Computed values

When MgRhPtAl (space group F-43m) is calculated with rVV10, the DOS within ~0.2 eV of E_F is 0.506 states/eV per atom and the Fermi-surface average of v_F is 4.510 10⁵ m/s.
When RuNiAg2 (space group Fm-3m) is calculated with DFT (LDA), the net magnetic moment μ is 0.56 μB/atom.
We ran r2SCAN+D3(BJ)-ATM on Ba3Sc2Cu2O5S2 (space group I4/mmm) (remark: without LO-TO splitting) and found that its highest phonon wavenumber at q = 0 (without LO–TO splitting) is 721 cm-1.
When KYSe2 (space group P-3m1) is calculated with DFT-r2SCAN, the formation energy is -2.03 eV atom⁻¹.
When Sr4MgSe5 (space group R-3m) is calculated with DFT-HSE06 (remark: doubtful: it includes the strain energy of another functional's geometry), the formation energy is -2.05 eV atom⁻¹.
We ran TM on Ru2Ni (space group P-3m1) and found that its DOS within ~0.2 eV of E_F is 1.423 states/eV per atom and its Fermi-surface average of v_F is 3.562 10⁵ m/s.
We ran PET-OMAD-S (machine-learned potential) on WRuN (space group P2/m) and found that its compression modulus is 321 GPa.
When Sr4SnTe5 (space group I4/mmm) (+1.5% uniaxial strain along [001], other dimensions held) is calculated with GW (G0W0 from PBE), the computed band-gap energy is 1.22 eV.
We ran DFT-PBEsol on LiAgAl2S4 (space group I-42m) and found that its formation energy is -1.01 eV atom⁻¹.
We ran DFT-r2SCAN on FrLuS2 (space group P6_3/mmc) and found that its computed band-gap energy is 2.44 eV.
We ran DFT-PBEsol on K2MgCdAs2 (space group P-4m2) and found that its isotropic shear modulus μ (Hill approximation) is 18.65 GPa, its E_Hill is 46.17 GPa, its c11 is 70.30 GPa, its c12 is 9.55 GPa and its c13 is 16.33 GPa.
We ran DFT-HSE06 on Co2ZrGe2 (space group I4/mmm) (-1.6% biaxial strain in the (110) plane) and found that its lowest zone-center optical phonon frequency (negative if imaginary) is 149.6 cm-1.
We ran PET-OMat-S (machine-learned potential) on Cs2Al2P2S (space group C2/m) and found that its volume is 28.6 Å3/atom.
When TeS2 (space group R-3m) (-1% biaxial strain in the (0001) plane) is calculated with rVV10, the total energy per atom referenced to zero strain is 1.627 meV atom⁻¹ and the average in-plane stress (σ_xx + σ_yy)/2 (tensile > 0) is -1.029 GPa.
When Mg4Al (space group Immm) is calculated with DFT-HSE06, the DOS within ~0.2 eV of E_F is 0.329 states/eV per atom.
When RuCu7 (space group Fm-3m) is calculated with DFT-r2SCAN, the calculated density is 9.579 g/cm^3, the mean distance to the closest neighbouring atom is 2.557 Å, the cell parameter a is 7.234 Å and the ⟨d⟩ from the Ru site to its 12 NNs is 2.557 Å.